DFT results

Be₂Zn₃S₅ [R3m, #160], at 5 GPa by r2SCAN → mean atomic volume 16.6 Å³/atom